WN in P6$_{3}$/mmc by GGA-PBEsol => density of states within about 0.2 eV of the Fermi level 0.394 states/eV per atom
TiMoRu$_{6}$ in P$\bar{6}$m2, under biaxial strain of +0.8% in the (11$\bar{2}$0) plane by GGA-PBEsol => lattice constant a 5.471 Å, lattice constant c 4.322 Å, density 11.21 g/cm³, mean distance to the nearest neighbour 2.663 Å, shortest distance from Ti to its first shell of neighbours 2.650 Å, longest distance from Ti to its first shell of neighbours 2.750 Å
Mn$_{2}$FeO$_{6}$, two-dimensional crystal by GGA-PBEsol (remark: not the ground state) => net magnetic moment 0.89 μB/atom
BiSb$_{3}$Te$_{6}$, two-dimensional crystal by GGA-PBEsol => electron affinity 4.35 eV
Na2PdBr3Cl in Amm2 by r²SCAN => calculated smallest direct gap 0.997 eV
TiTaGe2Si2 in F222, -1.6% biaxial strain in the (001) plane by DFT-LDA => density of states within about 0.2 eV of the Fermi level 0.266 states/eV per atom, energy relative to the unstrained cell 8.428 meV/atom, mean in-plane stress, positive in tension -6.017 GPa
Ge$_{5}$SiN$_{8}$ in Pm, under 20 GPa by GGA-PBE (remark: doubtful) => hole mass (harmonic mean over directions) 2.126 m_e
W4S3Se5 in Cm, +0.75% biaxial strain in the (100) plane by GFN1-xTB (tight binding) => hole mass (harmonic mean over directions) 0.686 m_e, energy relative to the unstrained cell 1.349 meV/atom, mean in-plane stress, positive in tension 1.565 GPa
AuTlTe$_{2}$ in I$\bar{4}$m2 by r²SCAN => density of states within about 0.2 eV of the Fermi level 0.566 states/eV per atom, mean Fermi velocity 5.663 10⁵ m/s
MgHgCl$_{4}$ in P$\bar{4}$m2, under 2 GPa by DFT-LDA => calculated smallest direct gap 2.369 eV
HfNb$_{3}$O$_{8}$ in Pmmm, under biaxial strain of -0.8% in the (001) plane by r²SCAN => density of states within about 0.4 eV of the Fermi level 0.387 states/eV per atom, energy relative to the unstrained cell 2.924 meV/atom, mean in-plane stress, positive in tension -4.705 GPa
CoCuAl2 in Cmme, -1.5% biaxial strain in the (001) plane by GGA-PBE (remark: doubtful) => strain normal to the (001) plane 0.734 %